Computed values

BaO3Sn2 (Imma) by r2SCAN -> lattice parameter a 6.205 Å, length of lattice vector b 8.112 Å, lattice parameter c 10.25 Å, volumetric mass density 5.442 g cm⁻³, average nearest-neighbor distance 2.186 Å, minimum atomic pair distance r_min 2.070 Å
Al2Cu2IrNiTi2 (P-4m2), Cd_{Cu} (site 1 of 2), 1 in 8 by r2SCAN -> lattice parameter a 4.251 Å, lattice parameter c 6.067 Å, mean dopant-site bond length (CN = 8) 2.672 Å, volumetric strain based on volume per atom 2.076 %
PPd3Sr (C2/m), Cd_{Pd} (12-fold site), 1 in 18 by r2SCAN -> lattice parameter a 8.451 Å, length of lattice vector b 8.358 Å, lattice parameter c 5.336 Å, mean dopant-site bond length (CN = 2) 2.575 Å, volumetric strain based on volume per atom 1.482 %
AlFeRu2 (R-3m), Mn_{Ru}, 1 in 16 by PBEsol -> lattice parameter a 4.164 Å, lattice parameter c 10.21 Å, mean dopant-site bond length (CN = 8) 2.533 Å, volumetric strain based on volume per atom -0.502 %
Al5NbNi2 (I4/mmm) by r2SCAN -> lattice parameter a 3.946 Å, lattice parameter c 14.18 Å, volumetric mass density 5.194 g cm⁻³, average nearest-neighbor distance 2.492 Å, minimum atomic pair distance r_min 2.392 Å
Mo3Sb2V3 (R32) by r2SCAN -> lattice parameter a 7.066 Å, lattice parameter c 8.635 Å
ordered Ga0.5Al1.5NAs (P1) by r2SCAN -> lattice parameter a 3.554 Å, length of lattice vector b 6.137 Å, lattice parameter c 6.712 Å, volumetric mass density 4.346 g cm⁻³, average nearest-neighbor distance 2.076 Å, mean Ga NN distance 1.991 Å
MgCd2SSe2 (Imm2) by HSE06 -> lattice parameter a 4.233 Å, length of lattice vector b 12.73 Å, lattice parameter c 5.968 Å, volumetric mass density 4.536 g cm⁻³, average nearest-neighbor distance 2.538 Å, minimum atomic pair distance r_min 2.480 Å